## IrSnTe4 (space group C2/m), P2/m order with 0% unlike pairs
r2SCAN results
volume per atom: 29 Å3/atom

## Nb3Ru5Ni4 (space group Pmmm)
MS-B86bl results
density of states within about 0.4 eV of the Fermi energy: 0.756 states/eV per atom

## Sr2TeSeV4O16 (space group C2/m)
PBEsol results
volume per atom: 15 Å3/atom

## B1 Pt2 (space group Pnnm), at 16 GPa
LDA results
density of states within about 0.2 eV of the Fermi energy: 0.241 states/eV per atom

## Fe1 P1 Se1 (space group P2$_{1}$/c)
SevenNet-0 (machine-learned potential) results
volume per atom: 14 Å3/atom

## D019 MoCo$_{3}$, -2% uniaxial strain along [1-100]
LDA results
density of states within about 0.2 eV of the Fermi energy: 1.043 states/eV per atom
spin polarisation of the electronic states near the Fermi level: 0.78 %
highest spin magnetic moment among all atomic sites: 0.102 μB

## In4AlSb5 (space group R-3m)
PET-MAD-S 1.6 (machine-learned potential) results
bulk elastic modulus: 53 GPa

## Ba2CaNAs (space group P4/mmm)
TASK results
hole conductivity effective mass (directional harmonic mean): 0.434 m_e